| formula | system | theory | remark | result |
|---|---|---|---|---|
| CrO₂Cl₂ adsorbed on hydroxylated α-Al₂O₃(0001) with 15.3 × 10¹⁴ bridging OH per cm² | coverage 0.73 per nm², intact | r2SCAN+rVV10 | the gap nearly closes, so it's sensitive to the cell and method | shortest hydrogen bond (O-H···O, from the surface's H to the acceptor) 2.06 Å; largest change in Cr-O bond length on adsorption 0.009 Å; largest change in Cr-Cl bond length on adsorption 0.008 Å |
| H₂Se on an a-SiO₂ surface with an OH density of 4.1 nm⁻² | coverage 0.69 per nm², intact | r2SCAN+rVV10 | one small patch, and a learned potential made the glass; the surface is metastable, as it has a lower form | shortest hydrogen bond (O-H···Se, from the surface's H to the acceptor) 2.38 Å; largest change in Se-H bond length on adsorption 0.004 Å |
| EtSH adsorbed on Si(100)-(2×1), with one OH and one H on each dimer, and every OH on the same side of the row | coverage 0.85 per nm², intact | r2SCAN+rVV10 | - | shortest hydrogen bond (S-H···O, from the adsorbate's H to the acceptor) 2.11 Å |
| tBuOH adsorbed on hydroxylated anatase TiO2(001), with 4.7 terminal OH per nm² | coverage 0.78 per nm², intact | r2SCAN+rVV10 | the real surface's reconstruction is left out | shortest hydrogen bond (O-H···O, from the surface's H to the acceptor) 1.48 Å; largest change in O-H bond length on adsorption 0.020 Å; largest change in C-O bond length on adsorption 0.019 Å |
| MoO₂Cl₂ on TiN(111) with surface NH groups at full coverage in the next nitrogen lattice positions | coverage 1.08 per nm², intact | r2SCAN+rVV10 | an idealized termination | shortest hydrogen bond (N-H···O, from the surface's H to the acceptor) 2.11 Å; largest change in Mo-Cl bond length on adsorption 0.067 Å; largest change in Mo-O bond length on adsorption 0.040 Å |
| MeSH adsorbed on amorphous Si2N2O with 1.7 NH2, 3.4 OH and 3.4 NH per nm² | coverage 0.85 per nm², intact | r2SCAN+rVV10 | one small patch, and a learned potential made the glass; the surface is metastable, as it has a lower form | shortest hydrogen bond (S-H···N, from the adsorbate's H to the acceptor) 2.06 Å; largest change in S-H bond length on adsorption 0.019 Å; largest change in S-C bond length on adsorption 0.005 Å; largest change in C-H bond length on adsorption 0.001 Å |
| H2O2 adsorbed on β-Si3N4(0001) with 6.0 NH2 and 6.0 NH per nm² | coverage 0.67 per nm², intact | r2SCAN+rVV10 | - | shortest hydrogen bond (O-H···N, from the adsorbate's H to the acceptor) 1.73 Å; largest change in O-H bond length on adsorption 0.035 Å; largest change in O-O bond length on adsorption 0.006 Å |